{"compound": "In₃Se₂Te₂", "space_group": "C2/m", "method": "r²SCAN+rVV10", "unscreened Drude plasma energy [eV]": 3.47, "smallest principal Drude plasma energy ħω_p [eV]": 2.53, "lowest-energy plasmon [eV]": 14.99, "threshold photon energy ħω_ib for interband absorption [eV]": 0.39, "percentage of solar radiation absorbed by an opaque slab [%]": 61, "fraction of daylight transmitted by a 10-nm-thick film [%]": 47}
{"compound": "AlGaIrRu", "space_group": "Pmmm", "method": "r²SCAN", "unscreened Drude plasma energy [eV]": 6.41, "lowest-energy plasmon [eV]": 20.81, "percentage of solar radiation absorbed by an opaque slab [%]": 44, "fraction of daylight transmitted by a 10-nm-thick film [%]": 41, "width of the hyperbolic frequency range [eV]": 0.00, "average interband ε₂ between 800 and 2500 nm": 10}
{"compound": "CaP₂Pd₂Y", "space_group": "P3̄m1", "method": "r²SCAN", "unscreened Drude plasma energy [eV]": 4.04, "smallest principal Drude plasma energy ħω_p [eV]": 0.65, "lowest-energy plasmon [eV]": 16.35, "percentage of solar radiation absorbed by an opaque slab [%]": 51, "fraction of daylight transmitted by a 10-nm-thick film [%]": 38, "width of the hyperbolic frequency range [eV]": 0.89}
{"compound": "Ba₂N₂PtRh", "space_group": "Pmmm", "method": "r²SCAN", "unscreened Drude plasma energy [eV]": 4.59, "smallest principal Drude plasma energy ħω_p [eV]": 1.55, "percentage of solar radiation absorbed by an opaque slab [%]": 50, "fraction of daylight transmitted by a 10-nm-thick film [%]": 62, "average interband ε₂ between 800 and 2500 nm": 9.5}
{"compound": "Sr3SnN", "space_group": "Pm-3m", "method": "r²SCAN+rVV10", "unscreened Drude plasma energy [eV]": 2.49, "lowest-energy plasmon [eV]": 7.01, "percentage of solar radiation absorbed by an opaque slab [%]": 69, "fraction of daylight transmitted by a 10-nm-thick film [%]": 75, "average interband ε₂ between 800 and 2500 nm": 10}
{"compound": "Nb2WCr", "space_group": "P4/mmm", "method": "r²SCAN", "unscreened Drude plasma energy [eV]": 6.23, "smallest principal Drude plasma energy ħω_p [eV]": 4.95, "lowest-energy plasmon [eV]": 22.41, "percentage of solar radiation absorbed by an opaque slab [%]": 35, "fraction of daylight transmitted by a 10-nm-thick film [%]": 16, "width of the hyperbolic frequency range [eV]": 0.00}
{"compound": "C₂NbZr", "space_group": "P4/mmm", "method": "r²SCAN", "unscreened Drude plasma energy [eV]": 6.03, "smallest principal Drude plasma energy ħω_p [eV]": 5.83, "lowest-energy plasmon [eV]": 16.94, "percentage of solar radiation absorbed by an opaque slab [%]": 48, "fraction of daylight transmitted by a 10-nm-thick film [%]": 43, "width of the hyperbolic frequency range [eV]": 0.00}
{"compound": "AuNiRhTi", "space_group": "Pmmm", "method": "r²SCAN", "unscreened Drude plasma energy [eV]": 2.51, "smallest principal Drude plasma energy ħω_p [eV]": 2.25, "lowest-energy plasmon [eV]": 12.24, "percentage of solar radiation absorbed by an opaque slab [%]": 36, "fraction of daylight transmitted by a 10-nm-thick film [%]": 7, "width of the hyperbolic frequency range [eV]": 0.00}